Calculated properties

formula	space group	theory	mean distance from the Sr site to its 9 nearest neighbours [Å]
strontium dicarbide (SrC2)	No. 12	HSE	2.904